According to PBE, LaTaN2O (space group Fmmm) (+2% uniaxial strain along [010]) (remark: doubtful) has a mean electron mass of 0.29 electron masses. According to SevenNet-l3i5 (machine-learned potential), yttrium iron aluminum oxide (Y$_{2}$FeAlO$_{6}$) (space group Fm$\bar{3}$m) (pressurized to 20 GPa) has a volume of 10 Å³ per atom.